r2SCAN+rVV10 predicts that the reaction O-H* + Ru(dmbd)(CO)3 → O-Ru(CO)3(dmbd·H)* (Ru(dmbd)(CO)3 = tricarbonyl(2,3-dimethylbutadiene)ruthenium) at a full inhibitor layer of acetic acid (bound by AcOH + OH* → C2H3O2* + H2O; 3.4 per nm²) on a-SiO$_2$ slab with 4.1 surface OH per nm² (1.45 nm² cell) (remark: not checked against measurements; one patch of a glass that a learned potential made; the slab has a lower form) has a transition-state energy (relative to the separated reactants) of 2.02 eV, an activation barrier (from the adsorbed state) of 2.80 eV and a reaction energy (from the separated reactants to the adsorbed products) of 0.17 eV.
r2SCAN+rVV10 predicts that the reaction Ru(EtCp)2 → C14H17Ru* + H* (by C-H scission; Ru(EtCp)2 = bis(ethylcyclopentadienyl)ruthenium) at a full inhibitor layer of methanesulfonic acid (bound by MeSO3H → CH3SO3* + ½ H2; 5.7 per nm²) on clean Ru(0001) surface (1.57 nm² cell) (remark: not checked against measurements; an inhibitor lifts off the surface, over an unknown barrier; includes a rearrangement of the surface; the inhibitors move aside, over an unknown barrier) has a transition-state energy (relative to the separated reactants) of 1.63 eV, an activation barrier (from the adsorbed state) of 2.47 eV and a shift of the transition-state energy by the inhibitor (inhibited less uninhibited surface, each at its best site) of 3.92 eV.
r2SCAN+rVV10 gives the reaction Mo(CO)6 → MoC6O6(NH2)* (in which the surface's Si-N bond parts, with what it took from the surface in brackets) at a full inhibitor layer of HCOOH (bound by HCOOH + NH2* → CHO2* + NH3; 4.3 per nm²), less one molecule per cell, on a-Si$_3$N$_4$ with an areal density of 4.3 per nm² for NH$_2$ and 4.3 per nm² for NH (1.16 nm² cell) (remark: not checked against measurements; an unconfirmed saddle; its edge-sharing tetrahedra may be unusually reactive; one patch of a glass that a learned potential made; the slab has a lower form) a transition-state energy (relative to the separated reactants) of 0.72 eV, an activation barrier (from the adsorbed state) of 1.39 eV and a shift of the transition-state energy by the inhibitor (inhibited less uninhibited surface, each at its best site) of -0.27 eV.
optB88-vdW//r2SCAN+rVV10 predicts that the reaction Mo(C6H6)2 → C12H11Mo* + H* (by C-H scission) at a full inhibitor layer of aniline (bound by aniline → C6H6N* + ½ H2; 2.6 per nm²) on clean Mo(110) surface (1.54 nm² cell) (remark: not checked against measurements; a structure isn't fully relaxed; an unconfirmed saddle; the inhibitors move aside, over an unknown barrier) has a transition-state energy (relative to the separated reactants) of 1.08 eV and a shift of the transition-state energy by the inhibitor (inhibited less uninhibited surface, each at its best site) of 3.71 eV.
r2SCAN+rVV10 gives the reaction MoCl5 → MoCl4* + Cl* at a full inhibitor layer of trichloro(propyl)silane (bound by Si(nPr)Cl3 + H* → SiC3H7Cl2* + HCl; 2.7 per nm²), less one molecule per cell, on a-Al$_2$O$_3$ slab with 7.2 surface OH per nm² (1.11 nm² cell) (remark: not checked against measurements; one patch of a glass that a learned potential made; the slab has a lower form) a transition-state energy (relative to the separated reactants) of -0.18 eV, an activation barrier (from the adsorbed state) of 1.20 eV, a shift of the transition-state energy by the inhibitor (inhibited less uninhibited surface, each at its best site) of 1.58 eV and a reaction energy (from the separated reactants to the adsorbed products) of -0.62 eV.
rev-vdW-DF2//r2SCAN+rVV10 gives the reaction AlMe3 → AlMe2* + Me* (AlMe3 = trimethylaluminium) at a full inhibitor layer of (dimethylamino)trimethylsilane (bound by SiMe3(NMe2) → SiC5H14N* + ½ H2; 2.0 per nm²), less one molecule per cell, on bare W(110) (1.48 nm² cell) (remark: not checked against measurements) a transition-state energy (relative to the separated reactants) of -1.78 eV, an activation barrier (from the adsorbed state) of 0.08 eV and a reaction energy (from the separated reactants to the adsorbed products) of -2.32 eV.